Simulation summary

Crystal & Symmetry & Method & Result \\
\hline
CrPd$_{2}$Pt$_{5}$ & I4/mmm & r²SCAN & mean Bader basin volume (Cr) 9.2 Å³; mean Bader basin volume (Pd) 14.3 Å³; mean Bader basin volume (Pt) 16.4 Å³ \\
ZrHI$_{3}$ & Ima2 & r2SCAN+rVV10 & mean Bader basin volume (Zr) 14.1 Å³; mean Bader basin volume (H) 7.7 Å³; mean Bader basin volume (I) 50.4 Å³ \\
Ruddlesden-Popper Ba$_{2}$ZrO$_{4}$ & I4/mmm & r²SCAN & mean Bader basin volume (Ba) 24.2 Å³; mean Bader basin volume (Zr) 9.8 Å³; mean Bader basin volume (O) 15.1 Å³ \\
Rh$_{6}$In$_{5}$Al & Cmmm & r²SCAN & mean Bader basin volume (Rh) 18.5 Å³; mean Bader basin volume (In) 14.7 Å³; mean Bader basin volume (Al) 6.8 Å³ \\
Rb$_{3}$U$_{2}$PuTe$_{6}$ & C2/m & r2SCAN+rVV10 & mean Bader basin volume (Rb) 29.9 Å³; mean Bader basin volume (U) 24.6 Å³; mean Bader basin volume (Pu) 24.1 Å³; mean Bader basin volume (Te) 50.3 Å³ \\
C$_{5}$H$_{11}$N & P2$_{1}$/c & r2SCAN+rVV10 & mean Bader basin volume (C) 8.1 Å³; mean Bader basin volume (H) 6.7 Å³; mean Bader basin volume (N) 12.5 Å³ \\
PuGa2 & P6/mmm & r²SCAN & mean Bader basin volume (Pu) 23.4 Å³; mean Bader basin volume (Ga) 21.2 Å³ \\
Lu$_{2}$Ta$_{2}$O$_{7}$Cl$_{2}$ & C2/m & r²SCAN & mean Bader basin volume (Lu) 12.2 Å³; mean Bader basin volume (Ta) 9.2 Å³; mean Bader basin volume (O) 12.6 Å³; mean Bader basin volume (Cl) 24.2 Å³ \\
CeBe$_{13}$ & Fm$\bar{3}$c & r²SCAN & mean Bader basin volume (Ce) 19.2 Å³; mean Bader basin volume (Be) 9.0 Å³ \\
Ag3ReBr2F6 & C2/m & r²SCAN & mean Bader basin volume (Ag) 21.9 Å³; mean Bader basin volume (Re) 10.3 Å³; mean Bader basin volume (Br) 31.7 Å³; mean Bader basin volume (F) 14.3 Å³ \\
AgIn2SbTe2 & Cmc21 & r2SCAN+rVV10 & mean Bader basin volume (Ag) 26.5 Å³; mean Bader basin volume (In) 26.6 Å³; mean Bader basin volume (Sb) 38.2 Å³; mean Bader basin volume (Te) 43.6 Å³ \\
La$_{3}$In$_{3}$Ga & C2/m & r²SCAN & mean Bader basin volume (La) 27.2 Å³; mean Bader basin volume (In) 33.9 Å³; mean Bader basin volume (Ga) 25.4 Å³ \\
MgAgCd2 & Pmmn & r²SCAN & mean Bader basin volume (Mg) 6.7 Å³; mean Bader basin volume (Ag) 24.1 Å³; mean Bader basin volume (Cd) 23.5 Å³ \\
Ba$_{2}$YBiO$_{6}$ & R$\bar{3}$ & r²SCAN & mean Bader basin volume (Ba) 23.5 Å³; mean Bader basin volume (Y) 11.9 Å³; mean Bader basin volume (Bi) 12.1 Å³; mean Bader basin volume (O) 14.6 Å³ \\
CoGa$_{2}$O$_{4}$ & P4$_{1}$22 & r2SCAN+U & mean Bader basin volume (Co) 8.6 Å³; mean Bader basin volume (Ga) 7.8 Å³; mean Bader basin volume (O) 11.9 Å³ \\
CeMo$_{2}$SbO$_{9}$ & C2/c & r2SCAN+U & mean Bader basin volume (Ce) 17.3 Å³; mean Bader basin volume (Mo) 11.1 Å³; mean Bader basin volume (Sb) 23.2 Å³; mean Bader basin volume (O) 17.0 Å³ \\
BaRhF6 & R-3m & r²SCAN & mean Bader basin volume (Ba) 22.9 Å³; mean Bader basin volume (Rh) 10.5 Å³; mean Bader basin volume (F) 13.8 Å³ \\
SrCa5P4 & C2/m & r2SCAN+rVV10 & mean Bader basin volume (Sr) 19.9 Å³; mean Bader basin volume (Ca) 15.6 Å³; mean Bader basin volume (P) 43.5 Å³ \\
CsH$_{2}$PO$_{4}$ & P2$_{1}$/c & r²SCAN & mean Bader basin volume (Cs) 36.4 Å³; mean Bader basin volume (H) 1.2 Å³; mean Bader basin volume (P) 2.9 Å³; mean Bader basin volume (O) 18.5 Å³ \\
K$_{2}$ReI$_{6}$ & P2$_{1}$/c & r2SCAN+rVV10 & mean Bader basin volume (K) 22.7 Å³; mean Bader basin volume (Re) 17.4 Å³; mean Bader basin volume (I) 46.9 Å³ \\
Mn6Ru6Ga3Ge & R-3m & r²SCAN & mean Bader basin volume (Mn) 10.9 Å³; mean Bader basin volume (Ru) 16.7 Å³; mean Bader basin volume (Ga) 12.2 Å³; mean Bader basin volume (Ge) 12.7 Å³ \\
TiTaSn$_{4}$ & I4/mcm & r²SCAN & mean Bader basin volume (Ti) 12.5 Å³; mean Bader basin volume (Ta) 18.2 Å³; mean Bader basin volume (Sn) 26.1 Å³ \\
MnCo$_{3}$ & Pmmn & r²SCAN & mean Bader basin volume (Mn) 10.8 Å³; mean Bader basin volume (Co) 11.9 Å³ \\
VCo$_{6}$Zn$_{5}$ & Cmmm & r²SCAN & mean Bader basin volume (V) 9.6 Å³; mean Bader basin volume (Co) 12.3 Å³; mean Bader basin volume (Zn) 11.5 Å³ \\
Hf$_{3}$Co$_{2}$Ir & Cmmm & r²SCAN & mean Bader basin volume (Hf) 13.5 Å³; mean Bader basin volume (Co) 17.3 Å³; mean Bader basin volume (Ir) 23.9 Å³ \\
Rh4Ir5Pt & C2/m & r²SCAN & mean Bader basin volume (Rh) 13.3 Å³; mean Bader basin volume (Ir) 14.5 Å³; mean Bader basin volume (Pt) 15.4 Å³ \\
Ba3AgTa2O9 & C2/m & r²SCAN & mean Bader basin volume (Ag) 13.9 Å³; mean Bader basin volume (Ba) 22.3 Å³; mean Bader basin volume (Ta) 9.0 Å³; mean Bader basin volume (O) 13.2 Å³ \\
V$_{3}$Mo$_{3}$B$_{4}$ & Amm2 & r²SCAN & mean Bader basin volume (V) 9.4 Å³; mean Bader basin volume (Mo) 13.2 Å³; mean Bader basin volume (B) 9.4 Å³ \\
Ca$_{3}$Mn$_{2}$V$_{3}$O$_{12}$ & Ia$\bar{3}$d & r2SCAN+U & mean Bader basin volume (Ca) 11.6 Å³; mean Bader basin volume (Mn) 9.2 Å³; mean Bader basin volume (V) 7.8 Å³; mean Bader basin volume (O) 14.1 Å³ \\
Ag$_{5}$AuZn$_{2}$ & Pbam & r²SCAN & mean Bader basin volume (Ag) 17.0 Å³; mean Bader basin volume (Au) 20.3 Å³; mean Bader basin volume (Zn) 13.3 Å³ \\
MoZn5 & Cmmm & r²SCAN & mean Bader basin volume (Mo) 16.7 Å³; mean Bader basin volume (Zn) 13.5 Å³ \\
Sr$_{3}$Ni$_{2}$Zn$_{4}$ & C2/m & r²SCAN & mean Bader basin volume (Sr) 20.9 Å³; mean Bader basin volume (Ni) 22.9 Å³; mean Bader basin volume (Zn) 24.4 Å³ \\